Computed values

wurtzite AlSb (P63mc) / DFT-HSE06 / theoretical band gap 1.50 eV; vs experiment: AlSb (cubic, F-43m): band gap = 1.62 eV (298 K)